First-principles data

We ran Boltzmann equation in r²SCAN on tetragonal ZnCN2 (I-42d, #122) and found that its r2SCAN BTE coherent share of κ_lat at 300 K is 7.37 %, its ratio of largest to smallest principal lattice thermal conductivity at 300 K from the phonon Boltzmann equation at the r²SCAN level is 1.20, its lattice thermal conductivity along the least conductive direction at 300 K (r2SCAN) is 5.95 W m-1 K-1, its r2SCAN Boltzmann-equation mean phonon linewidth relative to frequency at 300 K is 2.37 % and its directionally averaged lattice thermal conductivity κL at 300 K from the r2SCAN phonon BTE is 6.34 W m-1 K-1.

We ran Boltzmann equation in r²SCAN on monoclinic Mg2Ge3O8 (C2/m, #12) and found that its r2SCAN BTE coherent share of κ_lat at 300 K is 2.52 %, its ratio of largest to smallest principal lattice thermal conductivity at 300 K from the phonon Boltzmann equation at the r²SCAN level is 1.71, its smallest principal value of the lattice thermal conductivity tensor at 300 K from the Boltzmann transport equation with r²SCAN is 14.28 W m-1 K-1, its r2SCAN Boltzmann-equation mean phonon linewidth relative to frequency at 300 K is 1.39 % and its κl,avg at T = 300 K (r²SCAN) is 19.04 W m-1 K-1.

When Sr3BiN (Pm-3m) is calculated with Boltzmann equation in r²SCAN, the r2SCAN BTE coherent share of κ_lat at 300 K is 8.16 %, the ratio of largest to smallest principal lattice thermal conductivity at 300 K from the phonon Boltzmann equation at the r²SCAN level is 1.00, the smallest principal value of the lattice thermal conductivity tensor at 300 K from the Boltzmann transport equation with r²SCAN is 2.87 W m-1 K-1, the r2SCAN Boltzmann-equation mean phonon linewidth relative to frequency at 300 K is 3.33 %, the directionally averaged lattice thermal conductivity κL at 300 K from the r2SCAN phonon BTE is 2.87 W m-1 K-1 and the average lattice thermal conductivity at 300 K for a grain size of 50 nm (r2SCAN) is 2.2 W m-1 K-1.

When tetragonal MgZn3Te4 (I-42m, #121) is calculated with Boltzmann equation in r²SCAN+rVV10, the r2SCAN BTE coherent share of κ_lat at 300 K is 1.00 %, the ratio of largest to smallest principal lattice thermal conductivity at 300 K from the phonon Boltzmann equation at the r²SCAN level is 1.03, the smallest principal value of the lattice thermal conductivity tensor at 300 K from the Boltzmann transport equation with r²SCAN is 12.75 W m-1 K-1, the r2SCAN Boltzmann-equation mean phonon linewidth relative to frequency at 300 K is 1.00 % and the average κ_lat (r2SCAN+vdW, 300 K) is 13.02 W m-1 K-1.

We ran Boltzmann equation in r²SCAN on monoclinic Li6Y(BO3)3 (P21/c, #14) and found that its r2SCAN BTE coherent share of κ_lat at 300 K is 39.74 %, its smallest principal value of the lattice thermal conductivity tensor at 300 K from the Boltzmann transport equation with r²SCAN is 1.57 W m-1 K-1 and its r2SCAN Boltzmann-equation mean phonon linewidth relative to frequency at 300 K is 5.15 %.

When orthorhombic ScGeTe4 (Cmc21, #36) is calculated with Boltzmann equation in r²SCAN+D4, the r2SCAN BTE coherent share of κ_lat at 300 K is 3.86 % and the mean relative phonon linewidth at 300 K (dispersion-corrected r2SCAN) is 2.0 %.

When orthorhombic Cu2SiSe2S (Cmc21, #36) is calculated with Boltzmann equation in r²SCAN, the r2SCAN BTE coherent share of κ_lat at 300 K is 2.56 %, the ratio of largest to smallest principal lattice thermal conductivity at 300 K from the phonon Boltzmann equation at the r²SCAN level is 1.18, the smallest principal value of the lattice thermal conductivity tensor at 300 K from the Boltzmann transport equation with r²SCAN is 3.99 W m-1 K-1, the r2SCAN Boltzmann-equation mean phonon linewidth relative to frequency at 300 K is 3.26 % and the κl,avg at T = 300 K (r²SCAN) is 4.23 W m-1 K-1.

When trigonal Mo2TeS3 (P3m1, #156) is calculated with Boltzmann equation in r²SCAN+rVV10, the r2SCAN BTE coherent share of κ_lat at 300 K is 0.09 %, the ratio of largest to smallest principal lattice thermal conductivity at 300 K from the phonon Boltzmann equation at the r²SCAN level is 46.24, the lowest directional κL at 300 K (r2SCAN+vdW) is 1.27 W m-1 K-1, the mean relative phonon linewidth at 300 K (dispersion-corrected r2SCAN) is 0.3 % and the directionally averaged lattice thermal conductivity κL at 300 K from the r2SCAN phonon BTE is 39.49 W m-1 K-1.